Calculated properties

According to DFT-HSE06, Ti on Al's site next to Y on Al's site in wurtzite AlN (space group P63mc) (charge -1, spin 1, about Cs symmetry, nucleus: Al with 4 N at 1.81 to 1.92 Å, 3.32 Å from the atom with the most spin, mean of 2 alike) (remark: the isotropic part lacks core polarization) has a ²⁷Al principal hyperfine constant A$_{ii}$ (smallest in magnitude) of 8.11 MHz, a principal ²⁷Al hyperfine coupling of second-largest magnitude of 8.27 MHz and an aluminum-27 A-tensor principal value with the largest magnitude of 10.1 MHz.
According to DFT-HSE06, C on Al's site next to Cl on O's site in alpha-Al2O3 (space group R-3c) (charge +1, spin 1/2, about C1 symmetry, nucleus: Al with 6 O at 1.81 to 2.04 Å, 3.03 Å from the atom with the most spin) (remark: the isotropic part lacks core polarization) has a ²⁷Al principal hyperfine constant A$_{ii}$ (smallest in magnitude) of 16.8 MHz, a principal ²⁷Al hyperfine coupling of second-largest magnitude of 17.0 MHz and an aluminum-27 A-tensor principal value with the largest magnitude of 22.2 MHz.